Within r2SCAN+rVV10, manganese-site titanium (Ti_Mn) in Cu2Sb-type AlGeMn (1 in 8) is found to have a density of states within about 0.4 eV of the Fermi level of 0.327 states/eV per atom, a spin polarisation near the Fermi level of 24.54 %, a net spin moment of the cell of 16.6 μB and a largest spin moment on one atom of 2.761 μB.
Within r2SCAN+rVV10, C5NbSi3Ta [P3m1, trigonal] is found to have a density of states within about 0.4 eV of the Fermi level of 0.307 states/eV per atom.
Within PBEsol, Sc4AgZn2Al [R-3m] is found to have a density of states within about 0.4 eV of the Fermi level of 0.807 states/eV per atom.
Within r2SCAN+SOC, MgZr2Pt2 [P4/mbm] is found to have a density of states within about 0.4 eV of the Fermi level of 0.601 states/eV per atom.
Within r2SCAN, In3MgSc4 [Pmma, orthorhombic] is found to have a density of states within about 0.4 eV of the Fermi level of 0.735 states/eV per atom.
Within PBEsol, a neutral P vacancy in La3PSe2 [Immm] (30-atom cell) is found to have a density of states within about 0.4 eV of the Fermi level of 0.552 states/eV per atom.
Within rev-vdW-DF2, a neutral gallium-on-platinum antisite defect (Ga_Pt) (next to 2 Ga, 8 Pt and 2 Ti) in GaPt6Ti [P4/mmm, tetragonal] (32-atom cell) is found to have a density of states within about 0.4 eV of the Fermi level of 0.372 states/eV per atom.
TaW3N4 [P-6m2] was studied in v2-sregTM, where its density of states within about 0.4 eV of the Fermi level equals 0.438 states/eV per atom.
Within PBEsol, tungsten-site molybdenum (Mo_W) in Co2Si2W [I4/mmm, tetragonal] (1 in 5) is found to have a density of states within about 0.4 eV of the Fermi level of 0.737 states/eV per atom.
Tantalum-site titanium (Ti_Ta) (site 1 of 2) in RhTa [Pmma, orthorhombic] (1 in 12) was studied in HSE06, where its density of states within about 0.4 eV of the Fermi level equals 0.651 states/eV per atom.
Within LDA, a neutral aluminum vacancy defect (Vac_Al) (site 2 of 2) in ordered IrGa0.2Al0.8 [P4/mmm, tetragonal] (40-atom cell) is found to have a density of states within about 0.4 eV of the Fermi level of 0.174 states/eV per atom.
Within r2SCAN, a neutral Fe-on-Ni antisite in Zr2Fe3Ni [R-3m] (24-atom cell) (remark: not the ground state) is found to have a density of states within about 0.4 eV of the Fermi level of 0.861 states/eV per atom, a spin polarisation near the Fermi level of -33.91 %, a net spin moment of the cell of 20.08 μB and a largest spin moment on one atom of 2.227 μB.
Within HSE12, PtPdIn [C2/m] is found to have a density of states within about 0.4 eV of the Fermi level of 0.234 states/eV per atom.
Within r2SCAN+SOC, oxygen-site nitrogen (N_O) (site 3 of 3) in Ba6FO5 [C2/m, monoclinic] (1 in 15) is found to have a density of states within about 0.4 eV of the Fermi level of 0.153 states/eV per atom.
Silver-site cadmium (Cd_Ag) (next to 8 Ag and 4 Au) in Ag2Au [Fddd, orthorhombic] (1 in 16) was studied in r2SCAN+SOC, where its density of states within about 0.4 eV of the Fermi level equals 0.275 states/eV per atom.
Within rVV10, Y substituting for Nb (site 2 of 2) in NbSe2 [P63/mmc] (1 in 12) is found to have a density of states within about 0.4 eV of the Fermi level of 0.627 states/eV per atom.